Simulation summary

Q: What does r²SCAN give for Li2BaCaAs2 [P-3m1]?
A: The mean electron mass is 0.46 m_e.

Q: What does rMGGAC give for KNaPH [P3m1]?
A: The mean electron mass is 0.36 m_e.

Task: estimate the r2SCAN+D3(BJ) result for H5NBr2 [Imm2].
Answer: mean electron mass 0.38 m_e

Q: What does r²SCAN give for Mg3HgSe2Te2 [P3m1]?
A: The mean electron mass is 0.14 m_e.

Task: estimate the vdW-DF-cx result for Be2ZnCdS4 [Pm].
Answer: mean electron mass 0.29 m_e

Q: What does PBEsol give for CsK3Ag2As2 [Pm]?
A: The mean electron mass is 0.29 m_e.

Q: What does r²SCAN give for RbK2ReO4 [I-4] (remark: doubtful)?
A: The mean electron mass is 2.95 m_e.

Task: estimate the PBEsol result for Cd3AsClI2 [Pm].
Answer: mean electron mass 0.14 m_e

Q: What does AM05 give for Ga3Al2AsSb4 [Imm2] (remark: doubtful: the gap is so narrow that the bands may be inverted)?
A: The mean electron mass is 0.03 m_e.

Task: estimate the mBEEF result for KSnSb [R3m].
Answer: mean electron mass 0.08 m_e

Q: What does LDA give for Ca3MgSe4 [Pm-3m]?
A: The mean electron mass is 0.17 m_e.

Q: What does PBEsol give for Li7O2I3 [I4/mmm]?
A: The mean electron mass is 0.87 m_e.

Task: estimate the PBEsol+D3(BJ) result for Mg4Bi2AsPO12 [Amm2].
Answer: mean electron mass 0.75 m_e

Task: estimate the r²SCAN result for MgAg2GeS4 [P-42m].
Answer: mean electron mass 0.31 m_e

Task: estimate the vdW-DF2 result for K2PbHgCl6 [R3].
Answer: mean electron mass 0.65 m_e

Task: estimate the MVS result for FrRbAg2Te2 [P-3m1].
Answer: mean electron mass 0.18 m_e